Simulation summary

With scalar-relativistic r2SCAN, we obtain for the fluorine–strontium neutral-atom pair in isolation (lowest electronic state found, spin-unrestricted) a 2M_S at R = 1 Å of 1, a 2M_S at R = 1.1 Å of 1, a 2M_S at R = 1.2 Å of 1, a 2M_S at R = 1.3 Å of 1, a 2M_S at R = 1.4 Å of 1 and a 2M_S at R = 1.5 Å of 1.

Calculations on a vacancy–vacancy defect pair (VO–VO) in quartz (O2Si) (space group P3_221) (charge -1, spin 1/2, about C2 symmetry, nucleus: O with 2 Si at 1.59 to 1.68 Å, 1.68 Å from the atom with the most spin, mean of 2 alike) with PBEsol on HSE06 geometries yield an isotropic hyperfine parameter a for ¹⁷O of 3.27 MHz, an electron–nuclear dipolar coupling constant T for ¹⁷O (A∥ = A_iso + 2T) of -1.07 MHz, a ¹⁷O quadrupole coupling constant of -5.34 MHz and an integrated spin magnetization in the atom's Voronoi volume of 0.022 electrons.

Calculations on CH3CCHCCH(a) → CH2CCHCCH(a) + H(a) on the Mo(321) facet with harmonic transition-state theory on rev-vdW-DF2 (remark: this method missed its lab check on barriers) yield a 200 °C forward rate constant, log10(k/s⁻¹) of 9.0, a 300 °C forward rate constant, log10(k/s⁻¹) of 9.6, a 400 °C forward rate constant, log10(k/s⁻¹) of 10.1 and a log10 k_b (s⁻¹ per site, unit coverages) at 300 °C of 7.0.

Calculations on an In atom (neighbours O at 2.06, 2.16, 2.17 and 2.21 Å; H at 1.78 Å; nearest metal Zn at 3.09 Å; 1.78 Å from the defect) at interstitial H (charge -1; as H on metal; nearest metals In at 1.8 Å, In at 2.3 Å, Zn at 2.4 Å, Zn at 3.0 Å and Zn at 3.1 Å) in amorphous 2:1:1 indium-gallium-zinc oxide with LAK ΔSCF on r2SCAN geometries (remark: not checked against measurements; a learned potential made the glass; usually not the lowest form at this charge; without the cell's charged background, about 0.2 eV higher per unit of positive charge) yield a XPS chemical shift ΔE_b of the In 3d level relative to its mean in the defect-free film of -0.09 eV.

Calculations on the gas-phase ion-pair dissociation e⁻ + CaH2 → CaH⁺ + H⁻ + e⁻ with ωB97M-V//ωB97X-D3(BJ) (remark: not checked against measurements) yield a reaction threshold energy from thermochemistry at 0 K of 7.46 eV.

Calculations on the reaction O-H* + Zr(NEtMe)4 → O-Zr(NEtMe)3* + HNEtMe (first ligand exchange) on hydroxylated m-ZrO2(-111), OH_br density = 4.5 nm⁻² (br = bridging) (1.33 nm² cell) with RPBE//r2SCAN+rVV10 (remark: r2SCAN+rVV10 missed its lab check on barriers) yield an effective energy barrier including the desorption step (largest climb from any state to any later state) of 1.65 eV.

Calculations on an In atom (bonded to 4 O at 2.05 to 2.09 Å) in a-InGaZnO4 model prepared by cooling at 270 K/ps (defect-free, quenched sample 2) with LAK on r2SCAN geometries (remark: such values missed their lab check, which had only other elements; a learned potential made the glass) yield a ¹¹⁵In quadrupolar coupling constant C_Q of 266 MHz.

With HSE06+rVV10 on r2SCAN+rVV10 geometries, we obtain for one Al atom on free-standing monolayer 1H-MoS2 with one S vacancy in the upper face (remark: the same calculation in r2SCAN+rVV10 missed its lab check) an E_ads at the most favorable site, referenced to the isolated atom, positive for binding of 3.28 eV, an energy of the transition state for crossing the sheet, with the free atom as zero of 0.76 eV, a most favorable site energy, adatom on the perfect sheet as reference of -1.60 eV and a transition-state energy for passing through the sheet, relative to an adatom on the pristine sheet of 2.44 eV.

With PBEsol, we obtain for the Al-terminated θ-CuAl2(110) / about 10 Å of melt-quenched TiN / Al-terminated θ-CuAl2(110) junction (the lowest in energy of 3 small samples, listed from the bottom up, close-packed rows parallel) (remark: the same calculation in r2SCAN missed its lab check; a learned potential made the glass) a minimum rigid work of separation over all cuts of 2.29 J m⁻², a relaxed separation work at the cut weakest under rigid separation of 1.84 J m⁻², a rigid work of separation (between the lower CuAl2 and the TiN) of 2.29 J/m² and a rigid work of separation (between the TiN and the upper CuAl2) of 2.70 J/m².

Calculations on substitutional N on the O site in amorphous In-Zn-O (In:Zn = 2:1) (at an O site originally bonded to Zn at 1.98 Å, In at 2.12 Å, In at 2.12 Å, In at 2.59 Å) with HISS (remark: a learned potential made the glass; not checked against measurements, and a related check on crystals missed; a single hole may be bound too weakly; one site in one model) yield a (+/0) thermodynamic transition level below the conduction band edge of 0.85 eV, a (0/-) thermodynamic transition level below the conduction band edge of 0.89 eV, a (+/0) thermodynamic transition level above the valence band edge of 1.93 eV and a (0/-) thermodynamic transition level above the valence band edge of 1.89 eV.

With r2SCAN+rVV10 on rescaled rev-vdW-DF2 geometries, we obtain for W in place of one Si atom 3.1 Å below the Ni-terminated δ-Ni2Si(100) surface (axes b < a < c) (remark: the same calculation in rev-vdW-DF2 missed its lab check on pure metals; reference state: metastable, as a structure with a displaced host atom lies lower) a solute segregation energy (zero at the corresponding site 3.5 Å deep, negative where this site is more stable) of 0.05 eV.

Calculations on the gas-phase reaction [AlMe2Br]2 → 2 AlMe2Br with a collision-limit estimate on ωB97M-V//PBE0-D3(BJ) (remark: not checked against measurements) yield a log10 of the upper limit to the high-pressure-limit rate constant (s⁻¹) at 200 °C of 5.8, a log10 of the upper limit to the high-pressure-limit rate constant (s⁻¹) at 300 °C of 8.1 and a log10 of the upper limit to the high-pressure-limit rate constant (s⁻¹) at 400 °C of 9.7.

With PBEsol + non-self-consistent spin-orbit coupling on rescaled r2SCAN geometries, we obtain for a free-standing 0.59 nm thick (001) film of NbAs (space group I41md) (4 atomic layers, unlike faces with the top one Nb-terminated, with 8.3 H atoms/nm² adsorbed in an ordered layer on the top face, 300 K, current along the more conductive in-plane <100> axis) (remark: not checked against measurements; functionals differ widely on its moments) a Sharvin conductance per unit width with E_F shifted by -0.2 eV of 4.20 G₀/nm, a Sharvin conductance per unit width with E_F shifted by -0.1 eV of 5.14 G₀/nm, a Sharvin conductance per unit width with E_F shifted by +0.1 eV of 4.16 G₀/nm and a Sharvin conductance per unit width with E_F shifted by +0.2 eV of 2.75 G₀/nm.

Calculations on CaIn2 (space group P63/mmc) (r2SCAN structure) with r2SCAN yield an average Fermi velocity of 6.40 ×10⁵ m/s.

Calculations on interstitial N at the 1/2⟨111⟩ screw dislocation in Fe (space group Im-3m) (Burgers vector 1/2⟨111⟩, line along ⟨111⟩, one defect per 7.4 Å of line) with RPBE (remark: the same calculation in r2SCAN missed its lab check; functionals differ widely in iron; may be wrong, to judge by measurements) yield a dislocation binding energy E_b (E_b > 0 means attraction) of 0.43 eV.

Calculations on the Σ13 (001) twist grain boundary in fcc Ir with r2SCAN yield a r_void,max (void center to nearest nucleus) of 2.10 Å.

With r2SCAN+rVV10, we obtain for the reaction HfI4 → HfI3* + I* at a full inhibitor layer of butanal (bound by butanal → C4H7O* + ½ H2; 3.8 per nm²) on bare Ru(0001) (1.57 nm² cell) (remark: the inhibitors move aside, over an unknown barrier) a q_Bader of the reacting Ru atom at the transition state of 0.02 e, a q_Bader of the reacting Hf atom at the transition state of 2.29 e and a q_Bader of the reacting I atom at the transition state of -0.30 e.

Calculations on a vacancy of O in Si2N2O (space group Cmc21) (charge +1, spin 1/2, about Cs symmetry, nucleus: O with 2 Si at 1.62 to 1.63 Å, 3.62 Å from the atom with the most spin, mean of 2 alike) with PBEsol on HSE06 geometries (remark: this charge is never the stable one) yield an isotropic hyperfine parameter a for ¹⁷O of -4.20 MHz, an electron–nuclear dipolar coupling constant T for ¹⁷O (A∥ = A_iso + 2T) of -0.49 MHz, a ¹⁷O quadrupole coupling constant of -5.08 MHz and an integrated spin magnetization in the atom's Voronoi volume of 0.003 electrons.

Calculations on a C atom (bonded to 2 H, C and Ru; one of 2 alike) of intact adsorbed tricarbonyl(2,3-dimethylbutadiene)ruthenium on clean TiN(100) (coverage 0.86 per nm²) with r2SCAN ΔSCF on r2SCAN+rVV10 geometries (remark: not checked against measurements) yield an initial-state part of the C 1s shift (relative to C bonded to 2 H, C and Ru in gaseous Ru(dmbd)(CO)3, after adding the adsorbate-free surface's work function) of -0.92 eV.

Calculations on an O atom (bonded to 3 Ga at 1.83 to 2.06 Å) in amorphous In-Ga oxide (In:Ga = 1:2) (defect-free, quenched sample 2) with r2SCAN with semicore states (remark: such values missed their lab check; a learned potential made the glass) yield a ¹⁷O quadrupolar coupling constant C_Q of 5.13 MHz.

Calculations on Si(100)-(2×1) with one H on each dimer atom and adsorbed SiF2 (coverage 0.85 per nm², intact) with r2SCAN+rVV10 (remark: at best metastable, as a reacted form is lower in r2SCAN+rVV10) yield a net charge of the adsorbed species by Bader partitioning of -0.06 e and a vacuum level shift upon adsorption of 0.34 eV.

Calculations on the Ti(CH3)Cl3* + AlH2* ⟶ Ti(CH3)Cl2* + AlH2Cl* step at the Al-terminated γ-TiAl (110) slab with harmonic transition-state theory on RPBE//rev-vdW-DF2 yield a log10 of the forward rate constant in site⁻¹ s⁻¹ at 200 °C and unit coverages of 8.7, a log10 of the forward rate constant in site⁻¹ s⁻¹ at 300 °C and unit coverages of 9.4 and a log10 of the forward rate constant in site⁻¹ s⁻¹ at 400 °C and unit coverages of 9.9.

Calculations on the gas-phase electron-impact dissociative ionization C2H5Cl + e⁻ → H⁺ + CH3CHCl + 2e⁻ (parent molecule: chloroethane) with r2SCAN-D4//ωB97X-D3(BJ) yield a reaction threshold energy from thermochemistry at 0 K of 17.46 eV.

With r2SCAN, we obtain for the bound Ar–vacancy pair, with the vacancy on the Al site, in Al2Cu (space group I4/mcm) (Ar next to 11 Al and 4 Cu) a partial charge on argon from Bader analysis of -0.23 e and an Ar Bader volume of 17.6 Å³.